According to r²SCAN ΔSCF, a Ga atom (with a share of the trapped electrons; neighbours O at 1.86, 1.95 and 1.96 Å; nearest metal Zn at 2.80 Å; 3.11 Å from the defect) at an O vacancy holding one H (charge -1; as H on metal; the missing O was bonded to 2 Ga and 1 Zn; nearest metals Ga at 1.9 Å, Zn at 2.5 Å, Ga at 2.9 Å, Ga at 3.1 Å and In at 3.6 Å) in non-crystalline InGaZnO4 (remark: not checked against measurements; a learned potential made the glass; metals trap two of the electrons, and in HSE06 such forms are almost never as stable as charge +1; includes a lasting rearrangement of the glass; without the cell's charged background, about 0.2 eV higher per unit of positive charge) has an E_B(Ga 2p) − ⟨E_B(Ga 2p, defect-free film)⟩ of -0.47 eV.